First-principles data

Pt2Mn3Re3 (Amm2, No. 38) was studied in PET-OMat-S (machine-learned potential), where its bulk modulus B equals 277 GPa.

Within MACE-MPA-0 (machine-learned potential), YbMn2SbBi (P3m1, No. 156) is found to have a bulk modulus B of 36 GPa.

Within LDA, ordered GeS0.5Se0.5 (P4/mmm, No. 123) is found to have a bulk modulus B of 73 GPa.

SnCo (Pm-3m, No. 221) was studied in LDA, where its bulk modulus B equals 163 GPa.

Within PET-OMat-S (machine-learned potential), Mg3SSeTe (Imm2) is found to have a bulk modulus B of 44 GPa.

Within PET-MAD-S 1.6 (machine-learned potential), Mg2Cd4HgSe7 (R3m) is found to have a bulk modulus B of 48 GPa.

dhcp Cu was studied in GFN1-xTB (tight binding), where its bulk modulus B equals 73 GPa. When Cu (Fm-3m) is measured, the bulk modulus is 133 GPa (typical textbook value).

Bi4SrBaO12 (P2/m, No. 10) was studied in MACE-MPA-0 (machine-learned potential), where its bulk modulus B equals 62 GPa.

NiPdPt2Si4 (Pm, No. 6) was studied in PET-OMat-S (machine-learned potential), where its bulk modulus B equals 162 GPa.

spinel In2CdO4 (Fd-3m, No. 227) was studied in PBE (remark: doubtful), where its bulk modulus B equals 126 GPa.

Within SevenNet-l3i5+D3(BJ) (machine-learned potential), rutile HfO2 (P42/mnm) is found to have a bulk modulus B of 221 GPa. In the lab, HfO2 (PbCl2 type, Pnma) shows a bulk modulus of 340 GPa.

Ti2GaCuO6 (R3, No. 146) was studied in SevenNet-0 (machine-learned potential), where its bulk modulus B equals 163 GPa.

Within PBE, Nb is found to have a bulk modulus B of 171 GPa. Experimentally, it has a bulk modulus of 170.2 GPa (bcc).

PbBa2O4 (I4/mmm, No. 139) (same cell size and shape as Ba2SnO4) was studied in PBE, where its bulk modulus B equals 121 GPa.

Co2PdB (Pnma, No. 62) was studied in MACE-MPA-0 (machine-learned potential), where its bulk modulus B equals 211 GPa.

Within SevenNet-l3i5 (machine-learned potential), GeSi5C5Sn (P3m1, No. 156) is found to have a bulk modulus B of 163 GPa.